Q: What does LAK with a full core hole on r²SCAN geometries give for a random O atom in amorphous InGaZnO₄ with a low mass density of 4.75 g cm⁻³ (no defects introduced) (remark: such values missed their lab check; a learned potential made the glass)?
A: The O K-edge onset (σ = 0.25 Mb, 1 eV broadening, calibrated to expt. ZnO peak, avg. of 64 sites) is 531.78 eV, the lowest O K-edge XAS onset energy among 64 sites (at a cross section of 0.25 Mb, broadened by 1 eV, aligned to the experimental ZnO peak) is 530.34 eV, the O K-edge onset (σ = 0.25 Mb, 1 eV broadening, calibrated to expt. ZnO peak, max. of 64 sites) is 533.27 eV, the 1σ width of the distribution of O K-edge absorption onset energies over 64 sites is 0.54 eV, the average O K-edge XAS onset for the 7 atoms with 2 Ga and 1 Zn nearest neighbors (σ_abs = 0.25 Mb, 1 eV broadening, calibrated against the measured peak of ZnO) is 532.44 eV and the average O K-edge XAS onset for the 9 atoms with 2 In and 1 Ga nearest neighbors (σ_abs = 0.25 Mb, 1 eV broadening, calibrated against the measured peak of ZnO) is 531.55 eV.

Task: estimate the r²SCAN with a full core hole result for an O atom (neighbours Ga at 1.88 Å (which has 4 O), In at 2.22 Å (6 O), In at 2.23 Å (6 O), In at 2.35 Å (6 O)) in a-In–Ga–Zn–O with cation ratio In:Ga:Zn = 3:2:1 (non-defective cell, melt-quench realization 1, spectrum broadened by 1 eV, photon energies calibrated using the experimental ZnO peak) (remark: such values missed their lab check; a learned potential made the glass).
Answer: rising-edge energy at 0.25 Mb in the O K-edge absorption spectrum 532.16 eV, center of mass of the O K-edge XAS spectrum between 528 and 548 eV 538.20 eV, 1st peak energy in O K-XANES (of 2 peaks) 534.1 eV and energy of the 2nd of 2 maxima in the oxygen K-edge X-ray absorption spectrum 538.6 eV

Task: estimate the r²SCAN with half a core hole result for an O atom (neighbours Ga at 1.84 Å (which has 5 O), Ga at 1.85 Å (4 O), Ga at 1.86 Å (4 O)) in a-Ga-Zn-O (cation ratio Ga:Zn = 2:1) (non-defective cell, melt-quench realization 3, spectrum broadened by 1 eV, photon energies calibrated using the experimental ZnO peak) (remark: such values missed their lab check; a learned potential made the glass).
Answer: rising-edge energy at 0.25 Mb in the O K-edge absorption spectrum 533.73 eV, center of mass of the O K-edge XAS spectrum between 528 and 548 eV 539.40 eV, 1st peak energy in O K-XANES (of 3 peaks) 537.1 eV, energy of the 2nd of 3 maxima in the oxygen K-edge X-ray absorption spectrum 539.1 eV and position of the 3rd of 3 oxygen K-edge X-ray absorption peaks 544.3 eV